an O vacancy with added NH near the a-HfO$_{2}$/a-In$_{2}$O$_{3}$ interface (2.4 Å deep in a-In$_{2}$O$_{3}$, measured from interface 1) was studied in DFT-HSE06 (remark: one site in one model; a metastable level; the glass itself may hold the carrier; the passivant doesn't stay bonded at the defect; includes a wider rearrangement of the stack; its depth differs with its charge; this method missed its lab check), where its trap energy E$_{T}$ − E$_{V}$ for the +2/+1 transition, with respect to the a-In$_{2}$O$_{3}$ valence band equals 1.94 eV.